Calculated properties

Q: What does r2SCAN give for Hf2VN3 (P-3m1) (remark: doubtful)?
A: The unit-cell parameter a is 3.150 Å and the c-axis lattice parameter is 7.463 Å.

Task: estimate the LDA result for lead replacing platinum in Cr3Si-type PtV3 (1 in 8) (remark: doubtful: it includes the strain energy of another functional's geometry).
Answer: substitution energy 2.78 eV

Q: What does r2SCAN+D3(BJ) give for the (101) facet of tetragonal ordered Ta0.1Nb0.9 (#123) (9.6 Å film)?
A: The calculated energy band gap is 0.00 eV.

Q: What does r2SCAN give for tetragonal ordered Mg0.8Zn0.2Se (#119)?
A: The harmonic average of the effective mass of holes over crystal directions is 0.588 m0.

Task: estimate the r2SCAN result for a neutral vacancy on the gallium sublattice in orthorhombic Ga2Rh5Ge (#55) (32-atom cell).
Answer: mean outward displacement of first-shell atoms from the defect site -0.017 Å and largest displacement of a host atom 0.108 Å

Task: estimate the r2SCAN result for monoclinic CoFeB2 (#14).
Answer: net magnetization 0.26 Bohr magnetons per atom

Task: estimate the PBEsol result for a neutral Sb interstitial in Pd3NiSb8 (R-3) (24-atom cell).
Answer: density of states within about 0.4 eV of the Fermi energy 0.402 states/eV per atom

Task: estimate the OFR2 result for tellurium replacing selenium (site 2 of 3) in a sheet of ordered MoS0.5Se1.5 (1 in 18) (remark: doubtful).
Answer: electron affinity χ 4.18 eV

Task: estimate the HSE12s result for the (11-20) facet of rhombohedral Al3Pt4Sc (#166) (6.4 Å film).
Answer: density of states within about 0.2 eV of the Fermi energy 0.372 states/eV per atom

Q: What does PET-MAD-S 1.6 (machine-learned potential) give for orthorhombic In7TaPd8 (#65) (middle pair)?
A: The pairwise interaction energy ΔE_int (positive = repulsive) is 0.112 eV.

Q: What does PBEsol give for Li substituting for Pd (site 2 of 3) in Fe6CoPd3Ni2 (P4mm) (8.33% Li)?
A: The unit-cell parameter a is 2.601 Å, the c-axis lattice parameter is 21.28 Å, the mean distance between the dopant and its 12 nearest neighbours is 2.632 Å and the volume change per atom is -0.657 %.

Task: estimate the PBEsol result for copper replacing iron in tetragonal FeW2B2 (#127) (1 in 6).
Answer: substitution energy 1.09 eV

Q: What does PBEsol give for the (11-20) facet of trigonal Pd2PtTe3Se3 (#156) (3.9 Å film)?
A: The surface energy γ is 0.56 J/m^2.

Q: What does r2SCAN+rVV10 give for zinc replacing molybdenum (site 2 of 2) in beta-magnesium molybdate (#12) (1 in 4)?
A: The total magnetization of the cell is 4 μ_B and the highest spin magnetic moment among all atomic sites is 1.435 μ_B.

Q: What does rMS-RPBEl give for tetragonal RhZrHf4 (#123) (remark: doubtful: it includes the strain energy of another functional's geometry)?
A: The enthalpy of formation is -0.30 eV/atom.

Q: What does HSE06 give for a neutral selenium-on-sulfur antisite in tetragonal ordered KNaS0.5Se0.5 (#99) (48-atom cell)?
A: The largest displacement of a host atom is 0.095 Å.

Task: estimate the HSE06 result for the (100) facet of orthorhombic CuAg7 (#65) (11.7 Å film).
Answer: work function φ 4.06 eV

Task: estimate the PET-OMAD-S (machine-learned potential) result for tetragonal Ru5TaSi4 (#123).
Answer: elastic constant C44 83.99 GPa, ν_H 0.341, longitudinal wave speed c_L in a polycrystal 5.963 km/s, isotropic aggregate V_S 2.926 km/s and Debye temperature from elastic constants 417.0 K

Q: What does rev-vdW-DF2 give for a two-dimensional crystal of monoclinic ordered In0.5Ga0.5S (#8) (1 layer)?
A: The calculated lowest direct bandgap is 2.348 eV.

Q: What does HSE06 give for a neutral O interstitial in MgIrP (P31m) (27-atom cell, from the pure elements) (remark: doubtful: it includes the strain energy of another functional's geometry)?
A: The formation energy is 0.38 eV.

Task: estimate the PET-OMat-S (machine-learned potential) result for the (010) facet of monoclinic ordered In0.2Ga0.8As (#8) (6.1 Å film).
Answer: surface energy γ 0.54 J/m^2

Task: estimate the LDA result for the (001) facet of triclinic Ni7Co4Fe (#2) (18.0 Å film).
Answer: net magnetization 1.14 Bohr magnetons per atom

Q: What does SevenNet-0 (machine-learned potential) give for trigonal CoV2BaO8 (#147) (remark: doubtful: it relaxed to a cell whose proportions differ from the given one's by over 8%)?
A: The V/N is 14.5 Å³ per atom.

Task: estimate the HSE06 result for the (110) facet of tetragonal Cu3Ag (#123) (5.7 Å film) (remark: doubtful: it includes the strain energy of another functional's geometry).
Answer: surface energy γ 1.16 J/m^2

Q: What does PET-OMat-S (machine-learned potential) give for tetragonal ordered Hf0.5Zr0.5Pt6Ag (#139)?
A: The enthalpy of formation is -0.56 eV/atom.

Q: What does PET-MAD-S 1.6 (machine-learned potential) give for lead replacing silver (site 2 of 4) in trigonal Cu2Ag7 (#164) (1 in 28)?
A: The substitution energy is 0.61 eV.

Q: What does r2SCAN+rVV10 give for VMo2CrN4 (P3m1)?
A: The density of states within about 0.2 eV of the Fermi energy is 0.396 states/eV per atom.

Task: estimate the r2SCAN result for triclinic Au2SrSiTe3Se (#1).
Answer: V/N 31.4 Å³ per atom

Q: What does HSE12 give for the (10-10) facet of hexagonal silver(I) fluoride (#194) (13.2 Å film)?
A: The valence band maximum below the vacuum level is 6.51 eV.

Q: What does r2SCAN+D3(BJ) give for P substituting for Se (site 3 of 3) in TiSe3 (P21/m) (1 in 24)?
A: The substitution energy is 1.75 eV.

Task: estimate the SOGGA11 result for Cu substituting for Pt in PtPd6Ag (P4/mmm) (1 in 4) (remark: doubtful: it includes the strain energy of another functional's geometry).
Answer: substitution energy -0.31 eV

Q: What does PBEsol give for trigonal InAg2Au (#164) (remark: without LO-TO splitting)?
A: The highest phonon wavenumber at q = 0 (without LO–TO splitting) is 168 1/cm.